Calculated properties

Calculations on cubic Ag2O in Pn-3m (+1.6% (001) biaxial strain, out-of-plane dimension fixed) with MACE-MPA-0+D3(BJ) (machine-learned potential) yield an energy relative to the unstrained cell of 3.812 meV/atom and a mean in-plane stress, positive in tension of 2.038 GPa. With DFT-PBEsol, we obtain for Cd2MgS3 (cadmium magnesium sulfide) in P3m1 a mean electron effective mass of 0.16 electron masses. With rigid-ion Morse (force field), we obtain for MgZnSn2O6 in R3 (-0.75% biaxial strain in the (0001) plane) an energy relative to the unstrained cell of 1.391 meV/atom and a mean in-plane stress, positive in tension of -2.644 GPa. With PET-OMat-S (machine-learned potential), we obtain for half-Heusler ZrCoBi a volume of 20.1 Å³ per atom.